{"formula": "trigonal LiAgClBr", "sg": "P3m1", "case": "+3% biaxial strain parallel to (10-10)", "xc": "r2SCAN", "calculated energy band gap [eV]": 2.49}